| Compound | Space group | Case | Method | Remark | Result |
|---|---|---|---|---|---|
| zinc-blende CoN | - | -1.5% strain applied along the [110] axis | r2SCAN meta-GGA | - | density of states within about 0.2 eV of the Fermi energy 0.715 states/eV per atom; mean Fermi velocity ⟨vF⟩ 4.972 10⁵ m/s; total energy per atom referenced to zero strain 1.017 meV/atom; σ_uniaxial (tensile > 0) -2.447 GPa |
| LuNi2P2 | P-3m1 | - | r2SCAN meta-GGA | - | density of states within about 0.2 eV of the Fermi energy 0.752 states/eV per atom; isotropically averaged Drude plasma energy 4.829 eV; intraband plasma energy for polarisation parallel to the basal plane 5.065 eV; Drude plasma frequency for light polarized along c 4.318 eV; direction-averaged ρλ 10.44 10⁻¹⁶ Ω m²; resistivity–mean free path product in the basal plane 9.259 10⁻¹⁶ Ω m² |
| TiZrWN3 | P-6 | - | r2SCAN+SOC | - | density of states within about 0.2 eV of the Fermi energy 0.505 states/eV per atom; isotropically averaged Drude plasma energy 3.242 eV; intraband plasma energy for polarisation parallel to the basal plane 3.427 eV; Drude plasma frequency for light polarized along c 2.836 eV; direction-averaged ρλ 15.28 10⁻¹⁶ Ω m²; resistivity–mean free path product in the basal plane 14.06 10⁻¹⁶ Ω m² |
| Au2CuSiTe4 | I-4 | - | DFT (PBEsol) | - | density of states within about 0.2 eV of the Fermi energy 0.502 states/eV per atom |
| Au2AgZn | P4/mmm | - | HSE03 | - | density of states within about 0.2 eV of the Fermi energy 0.252 states/eV per atom; mean Fermi velocity ⟨vF⟩ 10.92 10⁵ m/s |
| LaCuSb | P-6m2 | - | r2SCAN meta-GGA | - | density of states within about 0.2 eV of the Fermi energy 0.719 states/eV per atom; mean Fermi velocity ⟨vF⟩ 3.279 10⁵ m/s; isotropically averaged Drude plasma energy 3.185 eV; intraband plasma energy for polarisation parallel to the basal plane 3.337 eV; Drude plasma frequency for light polarized along c 2.858 eV; direction-averaged ρλ 18.51 10⁻¹⁶ Ω m² |
| HfAl5 | Cmmm | +2% uniaxial strain along [001] | WC+SOC | - | density of states within about 0.2 eV of the Fermi energy 0.542 states/eV per atom |
| Zr2TaAuN | P4/mmm | - | HSE06 hybrid DFT | - | density of states within about 0.2 eV of the Fermi energy 0.339 states/eV per atom |
| CuZrP2 | P4/nmm | - | MS-B86bl | doubtful: the average over energy may be far from the value at the Fermi level itself, and can even change the other way | density of states within about 0.2 eV of the Fermi energy 0.320 states/eV per atom |
| LaAuSi2 | R-3m | on the lattice of LaRhSi2 | r2SCAN+rVV10 | - | density of states within about 0.2 eV of the Fermi energy 0.141 states/eV per atom |
| Zr2AgAl | P4/mmm | +1.5% strain applied along the [110] axis | r2SCAN+SOC | doubtful: the average over energy may be far from the value at the Fermi level itself, and can even change the other way | density of states within about 0.2 eV of the Fermi energy 0.798 states/eV per atom |
| TaRh2Cu | Pmmm | - | HSE06 hybrid DFT | - | density of states within about 0.2 eV of the Fermi energy 0.169 states/eV per atom; mean Fermi velocity ⟨vF⟩ 4.996 10⁵ m/s; shear modulus (VRH average) 97.09 GPa; polycrystalline Young's modulus (Hill) 255.1 GPa; Poisson's ratio (Hill) 0.314; longitudinal sound velocity vl (polycrystalline) 5.224 km s⁻¹ |